[r2SCAN ΔSCF on r2SCAN+rVV10 geometries] surface-fluorinated bixbyite Y₂O₃(111) (3.1 F_br/nm²), surface Y atom (bonded to 5 O, and to F of the adsorbate; 1.5 Å below the adsorbate-free surface's top heavy atom) beside reacted hexafluoroacetylacetone (enol) (split into C5HF6O2 (on Y) and H (on O)), coverage = 0.52/nm2 (remark: its lab check passed, but had no case like this; its calibration, in a metal, may not carry over; other products may be lower; less sure for a transition metal in a compound): core-level Y 3d5/2 binding energy (from the vacuum level of the adsorbate-free surface, calibrated to one measured line) = 161.34 eV